{"compound": "tetragonal perovskite potassium niobium oxide", "system": "uniaxial strain ∥ [110]: -2.25%, transverse dimensions constant", "method": "PBEsol", "energy relative to the unstrained cell [meV/atom]": 6.760, "uniaxial stress, positive in tension [GPa]": -7.689}